At the r2SCAN+rVV10 level, CsBiIn₂I₆ (R3) shows a calculated least direct gap with spin-orbit coupling of 0.80 eV.
At the r2SCAN+rVV10 level, SrBi₅O₉ (P1) shows an elastic constant (C11) of 81.1 GPa, an elastic constant (C12) of 48.0 GPa, an elastic constant (C13) of 43.3 GPa, an elastic constant (C22) of 120 GPa, an elastic constant (C23) of 45.1 GPa and an elastic constant (C33) of 89.8 GPa.
According to r²SCAN, TiAlB₄ (Immm) has a mean Bader basin volume (Ti) of 8.4 Å³, a mean Bader basin volume (Al) of 4.2 Å³ and a mean Bader basin volume (B) of 9.6 Å³.
According to r²SCAN, ordered Hf₀.₅Zr₂.₅In₂ (P4/mmm) has an interband ε2 (3 eV) of 16 and an interband ε2 (5 eV) of 11.
At the r²SCAN level, LaIrGa2Al4 (P4/mmm) shows a reflectance (450 nm) of 50 %, a reflectance (550 nm) of 50 %, a reflectance (633 nm) of 52 % and a reflectance (650 nm) of 53 %.
According to r2SCAN+U shifted to the HSE06 gap, PdF2-type NiF₂ has a refractive index at long wavelengths of 1.60, an electronic permittivity of 2.56, a refractive index at 589 nm of 1.61, a Abbe number of 66, an onset of direct absorption at 1 per μm of 6.22 eV and a calculated onset above band gap of 0.31 eV. When NiF2 (P42/mnm) is measured, the refractive index is 1.56.
According to r2SCAN shifted to the HSE06 gap, BaIn₂O₄ (Pnma) has a refractive index at long wavelengths of 2.03, an electronic permittivity of 4.10, a refractive index at 589 nm of 2.08, a birefringence at long wavelengths of 0.043, a birefringence at 589 nm of 0.045 and a Abbe number of 27.
At the r²SCAN level, Na₅PS₄Cl₂ (Amm2) shows an electrons per atom (filled shells, P 3p) of 2.8, an electrons per atom (filled shells, S 3p) of 4.9, a band centre from the valence band top (filled shells, S 3p) of -1.81 eV, an electrons per atom (filled shells, Cl 3p) of 5.8 and a band centre from the valence band top (filled shells, Cl 3p) of -2.57 eV.
At the r2SCAN+rVV10 level, CsCaBiCl₆ (P312) shows an energy above hull of 38 meV/atom, a cohesive energy of 3.51 eV/atom, a density of 3.04 g/cm³ and a formation energy with spin-orbit coupling of -1.966 eV/atom.
At the r2SCAN+rVV10 shifted to the HSE06 gap level, C₁₀H₁₀F₆N₂O₄ (P2₁/c) shows a refractive index at long wavelengths of 1.57, an electronic permittivity of 2.47, a refractive index at 589 nm of 1.59, a birefringence at long wavelengths of 0.108, a birefringence at 589 nm of 0.118 and a Abbe number of 38.
At the r2SCAN+U level, NaTi₂Cl₆ (C2/m) shows a bulk modulus of 26 GPa.
At the r²SCAN level, Zn(HSeO₃)₂ (P2₁/c) shows a hole mass (along c) of 2.6 m_e, a hole mass (along b) of 7.4 m_e and a hole mass (normal to the bc plane) of 16 m_e.
At the r²SCAN level, CaYCu₄ (Imm2) shows a field gradient Vzz (Ca) of -0.73 ×10²¹ V/m², a field gradient's asymmetry (Ca) of 0.21, a quadrupole coupling size (Ca) of 0.717 MHz, a highest NQR line (Ca) of 0.153 MHz, a field gradient Vzz (Y) of -1.75 ×10²¹ V/m² and a field gradient's asymmetry (Y) of 0.87.
According to r2SCAN+rVV10, Pb₂AsAt (R-3m) has a volume of 33.4 Å³/atom.
At the r²SCAN level, Sr₂Pt₆GaGe (C2/m) shows a states at the Fermi level per eV per atom of its element (Sr 4d) of 0.12, a states at the Fermi level per eV per atom of its element (Pt 5d) of 0.21, a states at the Fermi level per eV per atom of its element (Ga 4s) of 0.050, a states at the Fermi level per eV per atom of its element (Ga 4p) of 0.26, a states at the Fermi level per eV per atom of its element (Ge 4s) of 0.043 and a states at the Fermi level per eV per atom of its element (Ge 4p) of 0.28.
At the r²SCAN level, YCo₉Ge₄ (I4/mcm) shows a site moments (Y) of -0.05 μB.
At the r²SCAN level, LaTa₄O₁₂ (Im-3m) shows a colour CIELAB (L*) of 43, a colour CIELAB (a*) of 1, a colour CIELAB (b*) of -4 and a colour CIELAB (C*) of 4.
According to r²SCAN, YPd₉Ga₂ (P4/mmm) has an electrons per atom (filled shells, Y 4d) of 2.0, a band centre from the Fermi level (filled shells, Y 4d) of -2.66 eV, an electrons per atom (filled shells, Pd 4d) of 9.3, a band centre from the Fermi level (filled shells, Pd 4d) of -2.63 eV, an electrons per atom (filled shells, Ga 4s) of 1.2 and a band centre from the Fermi level (filled shells, Ga 4s) of -6.20 eV.
According to r²SCAN, Ra₄ScWReO₁₂ (R3m) has a nearest neighbours (Re–O) of 1.82 Å, a nearest neighbours (W–O) of 1.83 Å, a nearest neighbours (Sc–O) of 2.08 Å and a nearest neighbours (Ra–O) of 2.83 Å.
At the r²SCAN level, ZrCuZn (Immm) shows a field gradient Vzz (Zr) of 4.56 ×10²¹ V/m², a field gradient's asymmetry (Zr) of 0.02, a quadrupole coupling size (Zr) of 19.4 MHz, a highest NQR line (Zr) of 5.83 MHz, a field gradient Vzz (Cu) of 4.59 ×10²¹ V/m² and a field gradient's asymmetry (Cu) of 0.15.
According to r2SCAN+U, ZnCoRhO4 (Imma) has a mean Bader charge (Zn) of 1.34 e, a mean Bader charge (Co) of 1.51 e, a mean Bader charge (Rh) of 1.37 e and a mean Bader charge (O) of -1.05 e.
According to r2SCAN+rVV10, RbCdRuCl₆ (C2) has a mean electron mass of 18.00 m_e.
According to r²SCAN, K₂SnAs₂O₆ (P-3m1) has a calculated least direct gap of 3.84 eV and a calculated band gap with spin-orbit coupling of 3.36 eV.
At the r²SCAN level, CrMnNi4Sn2 (R-3m) shows an absorption of a small sphere in water (400 to 700 nm) of 19 μm²/μm³ and an absorption of a small sphere in water (700 to 1350 nm) of 8.2 μm²/μm³.
According to r²SCAN, MgMoB4 (P6/mmm) has a resistivity times mean free path along worst axis of 32.4 ×10⁻¹⁶ Ω m².
At the r2SCAN+U shifted to the HSE06 gap level, Li₄CuCo₅O₁₂ (C2/m) shows a refractive index at long wavelengths of 2.79, an electronic permittivity of 7.80, a refractive index at 589 nm of 2.62, a birefringence at long wavelengths of 0.706, a birefringence at 589 nm of 0.951 and an onset of direct absorption at 1 per μm of 1.11 eV.
At the r²SCAN level, Pt₅Zn₂Al (Pbam) shows a mean Bader charge (Pt) of -0.74 e, a mean Bader charge (Zn) of 0.75 e and a mean Bader charge (Al) of 2.21 e.
At the r²SCAN level, Ag₃Ge₅P₆ (I-43m) shows a mean electron mass of 0.23 m_e.
According to r2SCAN+rVV10, Pb3S2Cl2 (C2/m) has an electron mass within layers of 0.48 m_e, an electron density of states mass of 0.83 m_e, an effective density of conduction states at 300 K of 1.9e+19 per cm³, a distance to the next conduction band of 0.34 eV, a hole mass of 0.58 m_e and a hole mass within layers of 0.47 m_e.
According to r²SCAN, Ca₂WO₅ (Pnma) has an electrons per atom (filled shells, W 5d) of 3.1, a band centre from the valence band top (filled shells, W 5d) of -4.29 eV, an electrons per atom (filled shells, O 2p) of 5.0 and a band centre from the valence band top (filled shells, O 2p) of -2.18 eV.
At the r2SCAN shifted to the HSE06 gap level, MgAl₆O₁₀ (Cm) shows a refractive index at long wavelengths of 1.68, an electronic permittivity of 2.82, a refractive index at 589 nm of 1.69, a birefringence at long wavelengths of 0.009, a birefringence at 589 nm of 0.008 and a Abbe number of 79. Experimentally, MgAl6O10 (spinel, Fd-3m) has a refractive index of 1.7266 (at 589 nm, synthetic, MgO.3Al2O3).
At the r²SCAN level, BaZn₆Al₂ (P4/mmm) shows a reflectance (450 nm) of 73 %, a reflectance (550 nm) of 66 %, a reflectance (633 nm) of 65 % and a reflectance (650 nm) of 66 %.